Calculated properties

At the DFT-r2SCAN level, cadmium at the zinc position (CdZn) in cubic Mo3Zn (Pm-3n, No. 223) (1 out of 8) shows a DOS within ~0.4 eV of EF of 0.662 states/eV per atom.
At the DFT-PBEsol level, tetragonal RuPtNi2Al4 (P4/mmm, No. 123) shows a DOS within ~0.4 eV of EF of 0.388 states/eV per atom.
According to r²SCAN+SOC, a (10-11) slab of rhombohedral Ta2W2Mo (R-3m, No. 166) (11.3 Å thick film) has a DOS within ~0.2 eV of EF of 0.760 states/eV per atom.
According to DFT-r2SCAN, monoclinic YSc4GaN6 (P2/m, No. 10) has a lattice constant a of 5.564 angstrom, a unit cell dimension b of 3.207 angstrom and a unit cell dimension c of 7.893 angstrom.
According to DFT-r2SCAN, a sheet of Cu2TiTe3 has an E_vac − EF of 4.53 eV.
At the r²SCAN+D4 level, rhombohedral Cu3Si2 (R-3m, No. 166) shows an enthalpy of formation of 0.10 eV per atom.
According to DFT (LDA), neutral antimony on the gold site (SbAu) (next to 5 Sb and 1 Sn) in tetragonal Au3SnSb2 (I4/mmm, No. 139) (30-atom host supercell, chemical potentials taken from the elemental phases) (remark: doubtful: it includes the strain energy of another functional's geometry) has an E_form of -0.32 eV.
At the WC level, rhombohedral MgCoO3 (R-3, No. 148) shows a largest on-site spin moment of 0.725 μ_B.
According to DFT-PBEsol, orthorhombic Ga2PSb (Pmc2_1, No. 26) has a V/N of 24.0 A^3/atom.
At the vdW-DF2 level, As substituting for N (site 3 of 4) in Sc7AlN8 (P2/m) (1 in 16) (remark: doubtful: it includes the strain energy of another functional's geometry) shows a substitution energy E_sub of 4.63 eV.
According to DFT-PBEsol, Mn substituting for Au in Rb4Au2SbBi (Amm2) (1 in 8) has a substitution energy E_sub of 1.83 eV.
According to PBEsol+DMFT, the (110) surface of ScIrCoSn (F-43m) (8.9 Å film) has a calculated band gap Eg of 0.00 eV.
According to DFT-r2SCAN, a (110) slab of monoclinic Tl2RuCl2Br4 (C2/m, No. 12) (5.7 Å thick film) has a mean NN distance of 2.599 angstrom, a z_max − z_min of the slab's atomic positions of 3.016 angstrom and a min. internuclear distance of 2.307 angstrom.
According to DFT-PBEsol, a (010) slab of triclinic AuGaTe3 (P-1, No. 2) (12.8 Å thick film) has a mean NN distance of 2.622 angstrom, a z_max − z_min of the slab's atomic positions of 12.00 angstrom and a min. internuclear distance of 2.572 angstrom.
According to DFT-HSE06, trigonal Ni6BSi2 (P31m, No. 157) has a DOS within ~0.4 eV of EF of 0.296 states/eV per atom.
According to DFT-r2SCAN, tetragonal TiNi8 (I4/mmm, No. 139) has a net spin moment of 0.37 μB per atom.